Computed values

LaCuSn (P63mc) by PET-MAD-S 1.6 (machine-learned potential) (remark: doubtful: it relaxed to a cell whose proportions differ from the given one's by over 8%) -> V/N 25.1 A^3/atom